Computed values

compound, system, functional, remark, result
"AlN(10-10), with one F on each top Al and one H on each top N", "Cl atom (bonded to Mo; accepting 2 H bonds from N; one of 2 alike) of intact adsorbed MoO2Cl2, coverage 1.08 × 10¹⁴ cm⁻²", r2SCAN on r2SCAN+rVV10 geometries, -, "Bader charge of Cl (ground state) -0.53 e; Bader charge of Cl (with the core hole, counting its charge) 0.10 e; adsorbate's gain of Bader electrons with the core hole (which overstates the charge transfer) 0.10"
dissociation of adsorbed CH3CH2OH into CH3CH2O* and H* on Ru(0001) carrying 0.6 p-cymene per nm², "1.59 nm² cell, cymene: p-cymene", harmonic transition-state theory on r2SCAN+rVV10//rev-vdW-DF2, the same calculation in rev-vdW-DF2 missed its lab check on clean surfaces' barriers; any barrier to entering the layer is left out, "log10 of the reaction probability per collision from the gas (300 °C, if the layer doesn't block it) 0.0"